Calculated properties

optB88-vdW//rev-vdW-DF2 run on SiI2* → SiI* + I* on the Mo/Si-terminated (110) surface of tetragonal MoSi2 (remark: the same calculation in rev-vdW-DF2 missed its lab check; the saddle has no imaginary mode on a rigid slab) finished: energy barrier for the surface reaction from the adsorbed initial state = 0.01 eV, E_a,app (from the gas-phase reactant) = -3.27 eV
HSE06 run on interstitial O in amorphous In-Ga-Zn oxide (In:Ga:Zn = 1:1:4), at a site where it rests at charge 0 as a peroxide ion, with O bonded to Zn at 2.00 Å, In at 2.20 Å, and O bonded to Zn at 1.97 Å, Zn at 1.99 Å (remark: a learned potential made the glass; not checked against measurements, and a related check on crystals missed; a single hole may be bound too weakly; one site in one model; includes a lasting rearrangement of the glass; a lower form of another sort isn't counted) finished: (-/0) thermodynamic transition level below the conduction band edge = 0.60 eV, (2-/-) thermodynamic transition level below the conduction band edge = 1.32 eV, (-/0) thermodynamic transition level above the valence band edge = 1.80 eV, (2-/-) thermodynamic transition level above the valence band edge = 1.07 eV
a mean-field microkinetic model on rev-vdW-DF2 (worse than guessing on published processes) run on thermal ALD of Cu on Cu(111) with an Cu(dmap)2 half-cycle followed by a N2O half-cycle, doses: 10 Pa for 2 s then 100 Pa for 10 s, with 5 s purges, dmap: 1-dimethylamino-2-propoxide (remark: this model missed its lab check; deposition by the precursor itself is probably false at low temperatures; the precursor already loosens a ligand as it lands; the model has no sink for the precursor's carbon, so any that stays limits growth; saturation is unsure, as dense layers rebuild the surface; unlimited, CVD-like growth from an endless supply of gas) finished: net per-cycle Cu growth at 200 °C = 14000 atoms/nm², net per-cycle Cu growth at 300 °C = 130000 atoms/nm², net per-cycle Cu growth at 400 °C = 120000 atoms/nm²
HSE06 on r2SCAN+rVV10 geometries run on orthorhombic antipolar HfO2 (space group No. 61, Pbca) containing strontium on 6.25% of its cation sites and charge-balancing oxygen vacancies on 3.12% of its O sites, ε_xx = ε_yy = 0% referred to the polar phase's (001) plane, this phase's own lowest-energy orientation, one SQS realization, Hf30Sr2O62 (remark: not checked against measurements) finished: highest occupied electronic level measured from that of the polar Pca2_1 film, with energies lined up at the anions = -0.09 eV, conduction band minimum relative to that of the polar Pca21 film (aligned at the anions) = 0.50 eV